With HSE06, we obtain for a neutral W-on-Ru antisite in W2Ru3Ir3 in P-6m2 (24-atom cell) a DOS near E_F (about ±0.4 eV) of 0.431 states/eV per atom.
Calculations on AlPt2LaSi in #129 with r²SCAN yield a DOS near E_F (about ±0.4 eV) of 0.625 states/eV per atom.
Calculations on a neutral zinc vacancy defect (site 1 of 3) in InZn3Au4 in #123 (cell size N_atoms = 32) with r2SCAN+D3(BJ)-ATM+SOC (remark: doubtful) yield a DOS near E_F (about ±0.4 eV) of 0.260 states/eV per atom.
With mBEEF, we obtain for a two-dimensional (2D) nanosheet of Mo3Ta3S5NSe6 (dopants far apart) a DOS near E_F (about ±0.4 eV) of 0.462 states/eV per atom.
With HSE06, we obtain for nitrogen-site oxygen (next to 2 Ru) in RuLa2N3 in #71 (1 of 15 replaced) (remark: doubtful: the run may have ended in a false, metastable or unconverged electronic or spin state) a DOS near E_F (about ±0.4 eV) of 0.246 states/eV per atom.
Calculations on Fe11Si in #12 with PBEsol yield a DOS near E_F (about ±0.4 eV) of 0.907 states/eV per atom, a spin polarization ratio near the Fermi energy of 20.90 % and a maximum atom-resolved spin moment of 2.368 μB.
With optB88-vdW, we obtain for molybdenum-site arsenic in A15 Mo3Ge in #223 (1 of 24 replaced) a DOS near E_F (about ±0.4 eV) of 0.517 states/eV per atom.
With r²SCAN, we obtain for iron-site ruthenium (next to 4 B, 5 Co and 6 Fe) in Co3Fe5B4 in #38 (1 of 15 replaced) a DOS near E_F (about ±0.4 eV) of 0.552 states/eV per atom, a spin polarization ratio near the Fermi energy of -48.08 %, a total spin moment per cell of 45.88 μB and a maximum atom-resolved spin moment of 2.731 μB.
With r²SCAN, we obtain for a neutral Ru vacancy (site 1 of 2) in Ca2Ru2O7 in Imma (44-atom cell) (remark: doubtful) a DOS near E_F (about ±0.4 eV) of 0.337 states/eV per atom, a spin polarization ratio near the Fermi energy of 39.48 %, a total spin moment per cell of 8.005 μB and a maximum atom-resolved spin moment of 1.690 μB.
Calculations on Rh3BaB2 in #191 with r²SCAN yield a DOS near E_F (about ±0.4 eV) of 0.286 states/eV per atom.
With r²SCAN, we obtain for a neutral Zn-on-Sc antisite in Sc2RhZn in Fm-3m (32-atom cell) a DOS near E_F (about ±0.4 eV) of 0.577 states/eV per atom.
With HSE06, we obtain for Au substituting for Mg (14-fold site) in Mg3Ag4Al in I4/mmm (16.7% Au) a DOS near E_F (about ±0.4 eV) of 0.238 states/eV per atom.
With PBEsol, we obtain for a neutral gallium self-interstitial in AlGa5Y in #123 (cell size N_atoms = 28) a DOS near E_F (about ±0.4 eV) of 0.384 states/eV per atom.
Calculations on In3Y9O2 in #164 with HSE06 yield a DOS near E_F (about ±0.4 eV) of 0.699 states/eV per atom.
Calculations on Ga substituting for Mo in gamma-MoC in P-6m2 (1 in 18) with r²SCAN yield a DOS near E_F (about ±0.4 eV) of 0.282 states/eV per atom.
Calculations on Pd substituting for In in alpha′-Ag3In in Pm-3m (1 in 8) with r2SCAN+rVV10+SOC yield a DOS near E_F (about ±0.4 eV) of 0.282 states/eV per atom.
With r2SCAN+SOC, we obtain for niobium-site tungsten (site 2 of 3) in SnNb5Ge2 in #69 (1 of 20 replaced) a DOS near E_F (about ±0.4 eV) of 0.447 states/eV per atom.
Calculations on ZrY2Sb3 in #139 with BEEF-vdW yield a DOS near E_F (about ±0.4 eV) of 0.428 states/eV per atom.
Calculations on Ga substituting for Sn in Ba3SnN in Pm-3m (1 in 8) with HISS yield a DOS near E_F (about ±0.4 eV) of 0.968 states/eV per atom.
With PBEsol, we obtain for Al5Pt2Ta in #69 a DOS near E_F (about ±0.4 eV) of 0.322 states/eV per atom.
Calculations on palladium-site copper (site 2 of 4) in Au2Pd9Pt in #123 (1 of 18 replaced) with HSE06 (remark: doubtful: the cells may differ in a second way, such as a distortion that only some of them made, so their differences needn't come from the stated change) yield a DOS near E_F (about ±0.4 eV) of 0.872 states/eV per atom.
With HSE06, we obtain for titanium-site zirconium (site 3 of 3) in Al2Ti3HfC2 in #156 (1 of 12 replaced) a DOS near E_F (about ±0.4 eV) of 0.262 states/eV per atom.
Calculations on neutral antisite molybdenum on the nitrogen sublattice in Mo3ZrC2N2 in #12 (cell size N_atoms = 32) with HSE06 yield a DOS near E_F (about ±0.4 eV) of 0.225 states/eV per atom.
With PBEsol, we obtain for vanadium-site zirconium in V2CS in #194 (1 of 16 replaced) a DOS near E_F (about ±0.4 eV) of 0.683 states/eV per atom.